First-principles data

compound  symmetry  system  theory  remark  result
cubic C1 Si1  F4̄3m, #216  Li interstitial at the Si-core 30° Shockley partial dislocation, Burgers vector 1/6⟨112⟩, line along ⟨110⟩, glide plane (111), core structure: glide set, with its core atoms paired along the line, one defect per 12.3 Å of line  HSE06 on r2SCAN geometries  the same calculation in r2SCAN missed its lab check in Si  binding energy to the dislocation (positive if they attract, charge +1) 0.81 eV
Si  Fd-3m  interstitial Zn at the 90° Shockley partial, Burgers vector 1/6⟨112⟩, line along ⟨110⟩, glide plane (111), core structure: glide set, with the single-period reconstruction, one defect per 15.4 Å of line  HSE06 on r2SCAN geometries  the same calculation in r2SCAN missed its lab check; the clean core has a lower form, which was corrected for  binding energy to the dislocation (positive if they attract, Fermi level 0.1 eV above the valence band) 0.60 eV; binding energy to the dislocation (positive if they attract, Fermi level 0.98 eV above the valence band) 1.04 eV